DFT results

Within DD-r²SCAN, the Sn-Zn pair (Sn<sub>Si</sub>–Zn<sub>Si</sub>) in diamond cubic silicon (N↑ − N↓ equivalent to 0 μB at q = 0 and 1 μB at q = -1) (remark: such values missed their lab check) is found to have an emission bandwidth at 0 K for electron capture by a center of charge 0 of 0.11 eV and a FWHM at 0 K of the luminescence from hole capture by a centre of charge -1 of 0.10 eV.

A Zn atom (bonded to 4 O; 3.42 Å from the defect) at interstitial H (charge -1; as a hydroxyl; nearest metals Zn at 2.5 Å, Ga at 2.5 Å, Zn at 2.5 Å, Ga at 2.7 Å and Zn at 3.0 Å) in amorphous phase of In-Ga-Zn-O with 1:3:6 cation stoichiometry was studied in DFT (r2SCAN) (remark: such values missed their lab check; a learned potential made the glass; metals trap two of the electrons, and in HSE06 such forms are almost never as stable as charge +1; includes a lasting rearrangement of the glass), where its zinc-67 quadrupolar coupling C_Q equals 16.7 MHz and its electric-field-gradient (EFG) asymmetry η equals 0.78.